Calculated properties

formula & case & functional & reaction enthalpy at 298 K [eV] \\
\hline
reaction MoO2(acac)2(g) + 4 HCOOH(g) → Mo(s) + 11 HCHO(g) + 3 CO(g) & acac: acetylacetonate & CCSD(T) with measured sublimation enthalpies & 12.08 \\